Calculated properties

[DFT (r2SCAN)] CuHf2N in P6_3/mmc, hexagonal, (10-11) face: surface energy σ = 1.67 J/m²
[DFT (r2SCAN)] Cu4LaLi2 in I4/mmm, tetragonal: bulk modulus B0 = 64 GPa
[HSE06 with spin-orbit coupling where it matters, averaged at 300 K, over all directions] Ga2ZnGeN4 in Pmn2_1, orthorhombic, carriers: holes: ⟨mh*⟩ (HSE06) = 1.40 mₑ
[hybrid DFT (HSE06)] ScGeO3 in P-31m, trigonal: computed Eg = 4.31 eV
[DFT (r2SCAN)] YIrZn2 in Cmcm, (010) surface: r2SCAN molecular adsorption energy of N2 = -0.36 eV
[DFT (r2SCAN)] Co4Mn3Ge in I4/mmm, tetragonal, (1 1 4) face: energy of carbon adsorption with the regularized-restored SCAN (r²SCAN) functional = 1.387 eV, r²SCAN adsorption energy of CH3 = 0.03 eV, ΔE(C*) − ΔE(CH3*) computed with r2SCAN = 1.36 eV
[DFT (r2SCAN)] AlMoO4 in Cmmm: bulk modulus B0 = 245 GPa
[r2SCAN+rVV10] Ga7YSe20 in Cm, monoclinic, (1 0 0) face: surface energy σ = 0.18 J/m²
[DFT (r2SCAN)] Ru6Ta7B8 in P6/m, hexagonal, (11-20) face: surface energy σ = 3.20 J/m²
[r2SCAN+rVV10] Bi4NiY2 in P-4m2, tetragonal: average vacancy-set energy = 0.90 eV
[DFT (r2SCAN)] Ni2LaGeSb in P4/nmm, tetragonal: bulk modulus B0 = 113 GPa
[r2SCAN+rVV10] Zn5Te4Se in I-4, neutral Se vacancy: total magnetic moment change ΔM upon vacancy formation = 0.00 Bohr magnetons
[DFT (r2SCAN)] K2UOS3 in Pnma: bulk modulus B0 = 25 GPa
[r2SCAN, harmonic] NdAgCs2Br6 in Fm-3m, cubic: lowest zone-centre optical mode frequency calculated with r2SCAN (negative if imaginary) = -19 cm^-1, r2SCAN wavenumber of the highest optical mode at Γ excluding the non-analytical term = 184 cm^-1, r2SCAN frequency of the softest cell-doubling mode (imaginary shown as negative) = -17 cm^-1, frequency of the most unstable phonon mode from r2SCAN (negative, or 0 if all modes are stable) = -19 cm^-1, highest frequency in the r²SCAN phonon dispersion = 203 cm^-1, octahedral rotation mode frequency (r2SCAN, negative means imaginary) = -19 cm^-1
[the study of a defect in HSE06 (with r2SCAN's lattice and size correction)] GaNb(PO4)2(SO4) in Cc, Mn on Ga's site: HSE06 donor ionization energy = 3.45 eV, HSE06 acceptor ionisation energy of the defect, measured from the top of the valence band = 3.49 eV
[r2SCAN+rVV10] Hf4CN3 in R-3m, rhombohedral: net magnetization = 0.00 μB/atom
[r2SCAN+rVV10] BiZr4Te3 in Pmmn: theoretical density = 7.72 g/cc, formation energy with respect to competing phases = 31 meV/atom, cohesive energy Ec = 5.15 eV per atom, density of states at the Fermi level = 0.59 per eV per atom
[r2SCAN+rVV10] PaNaO3 in Pnma, orthorhombic, (1 2 1) face: E_vac − E_VBM = 5.80 eV
[DFT (r2SCAN)] gamma-dinickel orthosilicate, (2 1 0) face (remark: may be polar): surface energy σ = 1.78 J/m²
[DFT (r2SCAN)] ZnNi2Si2 in P-3m1, trigonal: bulk modulus B0 = 170 GPa
[a search for hops corrected in HSE06 (with a learned potential, which alone relaxed some or all structures)] thortveitite-type Ca2As2O7 in C2/m (remark: here with no correction for the supercell's size): HSE06 migration barrier of interstitial Cu along the lowest-energy path = 0.309 eV
[r2SCAN0] Al16YBa7O32 in P1, triclinic (remark: the magnetic order is undecided): net magnetization = 0.02 μB/atom
[hybrid DFT (HSE06)] CsSbSe2 in P2_1/c, monoclinic: computed Eg^dir = 2.19 eV
[r2SCAN+rVV10] Rh3ZrB in Pm-3m, cubic, (3 1 0) face: vacuum work function = 4.53 eV